DFT results

At the r²SCAN+rVV10 with HSE06 band edges level, BaAgSb(10-12) with a Nb2Se(100) overlayer (remark: this method failed a lab check: a barrier's change between two metals on one substrate) shows a Schottky barrier height for electrons of 0.452 eV and a Schottky barrier height for holes of -0.0968 eV. According to r²SCAN+rVV10 with HSE06 band edges, BaMg2As2(0001) with a MoSi2(001) overlayer, lattice match 2 (remark: this method failed a lab check: a barrier's change between two metals on one substrate) has a Schottky barrier height for electrons of 0.594 eV and a Schottky barrier height for holes of 0.980 eV.